First-principles data

When hexagonal Ag₂Zn₃Sr in P6/mmm, #191 (in the unit cell of SrAu₃Ag₂) is calculated with MS2, the N(E) within ~0.2 eV of EF is 0.470 states/eV per atom.